Calculated properties

Q: What does SOGGA give for Cu6ScSi2 (space group P4/mmm)?
A: The density of electronic states g(E) within roughly 0.4 eV on either side of the Fermi level is 0.347 states/eV per atom.

Q: What does r²SCAN give for the (100) surface of Rb2CdF2Cl2 (space group I4/mmm) (4.6 Å film)?
A: The electron affinity (EA) is 1.92 eV.